{"compound": "Sr2RuGa3(10-10)", "space_group": "P63/mmc", "system": "d_slab = 14.9 Å", "method": "DFT-r2SCAN", "WF [eV]": 2.24}
{"compound": "Ti2WAl(110)", "space_group": "P4/mmm", "system": "d_slab = 9.1 Å", "method": "DFT-r2SCAN", "WF [eV]": 4.65}
{"compound": "Cr2B", "space_group": "Fddd", "system": "(010) surface, 5.5 Å film", "method": "DFT-PBEsol", "WF [eV]": 4.13, "experiment": "Cr2B (Fddd): work function 2.46 eV (extrapolated to 0 K from linear high-temperature dependence)"}
{"compound": "TiNi2(10-10)", "space_group": "P63/mmc", "system": "d_slab = 12.2 Å", "method": "DFT-r2SCAN", "WF [eV]": 4.16}
{"compound": "MgCo5Ga4(110)", "space_group": "P4/mmm", "system": "d_slab = 8.1 Å", "method": "DFT-PBEsol", "WF [eV]": 4.67}
{"compound": "Cu4As(101)", "space_group": "I4/m", "system": "d_slab = 9.3 Å", "method": "rev-vdW-DF2", "WF [eV]": 4.53}
{"compound": "Ti3MoCu2(101)", "space_group": "P4/mmm", "system": "d_slab = 11.8 Å", "method": "DFT-PBEsol", "WF [eV]": 4.14}
{"compound": "Zr3C2N(10-10)", "space_group": "P-3m1", "system": "d_slab = 5.7 Å", "method": "r2SCAN+SOC", "WF [eV]": 4.06}
{"compound": "MoZn3(0001)", "space_group": "P63/mmc", "system": "d_slab = 4.4 Å", "method": "SG4", "remark": "doubtful", "WF [eV]": 4.34}
{"compound": "LaC8", "space_group": "P6/mmm", "system": "(10-11) surface, 9.5 Å film", "method": "MGGAC", "WF [eV]": 1.72}
{"compound": "Au5In2(001)", "space_group": "C2/c", "system": "d_slab = 11.3 Å", "method": "AM05", "WF [eV]": 4.25}
{"compound": "MgRh2Al(110)", "space_group": "P4/mmm", "system": "d_slab = 6.4 Å", "method": "r2SCAN+SOC", "WF [eV]": 4.46}
{"compound": "Pt4NiCu5", "system": "(100)-oriented film, roughly 13 angstroms thick, using the ordered phase's crystallographic axes, outermost copper atoms replaced by silver", "method": "DFT-HSE06", "remark": "doubtful", "WF [eV]": 4.69}
{"compound": "V3PtN(100)", "space_group": "C2/m", "system": "d_slab = 4.4 Å", "method": "DFT-r2SCAN", "WF [eV]": 4.78}
{"compound": "full-Heusler MnCu2In(110)", "system": "d_slab = 6.5 Å", "method": "DFT-r2SCAN", "WF [eV]": 4.51}
{"compound": "Rh8Pt(100)", "space_group": "I4/mmm", "system": "d_slab = 8.1 Å", "method": "TM", "WF [eV]": 4.49}